SrTeO3 (strontium tellurite) (P2_1/c) | HSE06 | E_f: -1.95 eV/atom
Lu4Hf3O12 (P-1) | r2SCAN | E_f: -3.85 eV/atom
SrBi2Ta2O9 (strontium bismuth tantalum oxide) (I4/mmm) | r2SCAN+rVV10 | E_f: -2.64 eV/atom
MgGa2SiN4 (I-42m) | r2SCAN | E_f: -0.98 eV/atom